formula & symmetry & system & theory & remark & average Fermi velocity [×10⁵ m/s] \\
\hline
Ni3Sn-type LaAl3 & P63/mmc & r2SCAN structure & hybrid DFT (HSE06) & - & 6.74 \\
La$_{2}$Ni$_{2}$I & P-6m2, no. 187 & r2SCAN-optimized geometry & DFT (PBEsol) & without dispersion, so weakly bound layers or chains may lie too far apart & 2.61 \\
La$_{3}$Pd$_{5}$Si & Imma, no. 74 & geometry optimized at the r²SCAN level, axis convention a < c < b & r2SCAN+SOC & - & 3.22 \\
LiLaBi2 & P4/nmm & r2SCAN structure & r2SCAN+SOC & without dispersion, so weakly bound layers or chains may lie too far apart & 7.03 \\
LaAuBi2 & P4/nmm & r2SCAN structure & r2SCAN+SOC & without dispersion, so weakly bound layers or chains may lie too far apart & 6.51 \\
YNi2B2 & C2/c & r2SCAN structure, axes b < c < a & LAK & - & 3.79 \\
LaRhSn & P-62m, no. 189 & r2SCAN-optimized geometry & DFT (PBEsol) & - & 3.03 \\
Nb$_{4}$V$_{2}$Si$_{5}$ & Ibam, no. 72 & r2SCAN-relaxed structure, c < a < b & DFT (r2SCAN) & - & 2.89 \\
Zr$_{2}$InC MAX phase & - & r2SCAN-optimized geometry & DFT (r2SCAN) & - & 6.51 \\
Ca3Al2Ge2 & Immm & r2SCAN structure, axes a < b < c & DFT (PBEsol) & - & 5.07 \\
MoSi2-type Ti$_{2}$Pd & - & r2SCAN-optimized geometry & DFT (PBEsol) & - & 4.53 \\
Sc$_{2}$MgGa$_{2}$ & P4/mbm, no. 127 & r2SCAN-optimized geometry & DFT (PBEsol) & - & 3.55 \\
Ni2ZrSn & Fm-3m & r2SCAN structure & LAK & - & 4.32 \\
Os3Sn7 & Im-3m & r2SCAN structure & LAK & - & 3.10 \\
HfSiSe & P4/nmm, no. 129 & r2SCAN-optimized geometry & LAK & - & 8.30 \\
CaNi$_{2}$Zn$_{3}$ & P6/mmm, no. 191 & r2SCAN-optimized geometry & hybrid DFT (HSE06) & - & 6.89 \\
TiSnSb & Fddd, no. 70 & r²SCAN geometry, a < b < c setting & DFT (r2SCAN) & - & 4.68 \\
Mo5Ge3C & P63/mcm & r2SCAN structure & DFT (PBEsol) & - & 2.90 \\
rutile NbO$_{2}$ & - & r2SCAN-optimized geometry & DFT (PBEsol) & the lattice has imaginary phonons at 295 K in one or more functionals & 4.78 \\
Heusler ScCu2In & Fm-3m & r2SCAN structure & r2SCAN+SOC & - & 6.79 \\
Y2MgGe2 & P4/mbm & r2SCAN structure & hybrid DFT (HSE06) & - & 5.93 \\
Nb3Ni2Si & Fd-3m & r2SCAN structure & r2SCAN+SOC & - & 1.42 \\
Hf3Sb & I-4 & r2SCAN structure & r2SCAN+SOC & - & 1.90 \\
Pt3Ge & I4/mcm & r2SCAN structure & LAK & the lattice has imaginary phonons at 295 K in one or more functionals & 4.00 \\